First-principles data

[mBEEF] Ta3NbC5 (space group Cm) (remark: doubtful: it includes the strain energy of another functional's geometry): ΔH_mix relative to Ta4C5 (I4/m) and Nb4C5 (I4/m) = -0.157 meV atom⁻¹